Compound; Space group; Case; Method; Remark; E_f [eV]
NZr; P6₃/mmc; neutral zirconium vacancy defect (VZr), under +0.8% of biaxial strain in the (0001) plane, 36-atom cell, Zr-rich; LAK; doubtful: it includes the strain energy of another functional's geometry; 3.47
BiAs; R3m; neutral Bi-on-As antisite, 32-atom cell, As-rich; PBEsol; -; 0.47
CdHgSSe; P3m1; neutral Cd vacancy, 36-atom cell, from the pure elements; LDA; -; 2.95
O₄SeV; P2₁/c; neutral selenium vacancy defect (Va_Se), 48-atom cell, from the pure elements; optB88-vdW; doubtful: it includes the strain energy of another functional's geometry; -1.59
HfSSe; -; neutral sulfur vacancy defect (VS) in a sheet, 36-atom cell, from the pure elements; PBEsol; doubtful: it includes the strain energy of another functional's geometry; 3.48
ordered Ga₀.₅Al₀.₅As; P3m1; neutral interstitial aluminum (Alᵢ), under -0.8% of biaxial strain in the (0001) plane, 36-atom cell, from the pure elements; PBE+D3; doubtful: it includes the strain energy of another functional's geometry; 2.17
trigonal Te; P3121; neutral O interstitial, 27-atom cell, from the pure elements; PBE+D3(BJ); doubtful; -0.66
MoSe₂Te₂W; P3m1; neutral interstitial hydrogen atom (Hᵢ), 24-atom cell, from the pure elements; rev-vdW-DF2; -; 0.82
LiSiNO; Pca21; neutral N vacancy, 32-atom cell, from the pure elements; PW91; doubtful: it includes the strain energy of another functional's geometry; 5.46
Rh2O3; R-3c; neutral O vacancy, 40-atom cell, Rh-rich; PBEsol; -; 1.66
HfO₈Si₂Sn; I-4m2; neutral tin on the silicon site (SnSi) (site 2 of 2), 36-atom cell, from the pure elements; PBE; -; 5.90
MoS₂Se₂Ta; P-6m2; neutral sulfur vacancy defect (VS), 24-atom cell, from the pure elements; PET-MAD-S 1.6 (machine-learned potential); doubtful: it includes the strain energy of another functional's geometry; 3.41